First-principles data

According to r2SCAN meta-GGA, tetragonal Co4Cu3 in I4/mmm has a bulk modulus of 181 GPa. According to MACE-MPA-0 (machine-learned potential), Fe7Al in I4/mmm has a bulk modulus of 181 GPa. At the MACE-MPA-0 (machine-learned potential) level, rhombohedral ordered Cd0.2Hg0.2Zn0.6S in R3m shows a bulk modulus of 59 GPa. At the r2SCAN meta-GGA level, TiGa7 in Fm-3m shows a bulk modulus of 81 GPa.